## I4Nb2O3 (space group #15)
r²SCAN+D4 results
net moment: 0.00 μB/atom

## Be3Mn5Si7 (space group #42)
DFT (r2SCAN) results
remark: the magnetic order is undecided
net moment: 0.07 μB/atom